Computed values

Formula	Symmetry	Functional	Nearest neighbours (Bi–O) [Å]	Nearest neighbours (Ba–O) [Å]
Ba$_{2}$Bi$_{2}$O$_{7}$	Imma	DFT (r2SCAN)	2.03	2.54